First-principles data

At the PBEsol level, Ag2AlAsS4 (P1) shows a formation enthalpy of -0.4 eV/atom.